According to r2SCAN, the (101) surface plane of AgTiZr2 (space group P4/mmm) (Zr termination above Ag) has a work function of 3.59 eV. According to r2SCAN, the (100) surface plane of CoNb4Si (space group P4/mcc) (Nb termination above Nb and Co) has a work function of 3.73 eV. At the r2SCAN level, the (11-21) surface plane of hexagonal Pd2Ge (space group P-62m) (2 Ge termination above 2 Pd) shows a work function of 4.88 eV. At the r2SCAN level, the (011) surface of LaRhPd (space group Imma) (ending in Rh over La) shows a work function of 2.91 eV.